Ag2ZnSiS2Te2 (C2) by DFT (PBEsol) -> Hill shear modulus 17.69 GPa, VRH-averaged elastic modulus E 48.00 GPa, Poisson's ratio (Voigt–Reuss–Hill average) 0.356, longitudinal sound velocity vl (polycrystalline) 3.823 km s⁻¹, speed of sound (shear waves, polycrystal) 1.805 km s⁻¹
TaNb2AsBi2 (Imm2, No. 44) by PET-OMAD-S (machine-learned potential) -> K0 130 GPa
AgSc3As2Se2 (P-4m2) by DFT (PBEsol) -> lowest zone-centre optic mode frequency (negative when imaginary) 18.23 cm^-1, mean electronic dielectric constant ε∞ 8.257, directionally averaged long-wavelength refractive index 2.873
TaV3In2C2 (P3m1, No. 156) by HSE06 hybrid DFT (remark: doubtful: it includes the strain energy of another functional's geometry) -> formation energy from the elements -0.46 eV/atom
Na2TeI6 (P-31m) by vdW-DF3-opt1 -> V/N 38.3 A^3/atom
IrAgTe4 (P2/m, No. 10), P = 1 GPa by PET-OMAD-S (machine-learned potential) -> lowest zone-centre optic mode frequency (negative when imaginary) 54.67 cm^-1
CdSiBi2 (I-42d, No. 122), under uniaxial strain of +2% in the [100] direction, other dimensions fixed by PET-OMat-S (machine-learned potential) -> E_strain 1.971 meV/atom, uniaxial stress (tension positive) 0.894 GPa
Ga3AlP3N (Pmm2, No. 25) by DFT (PBEsol) -> computed bandgap 0.00 eV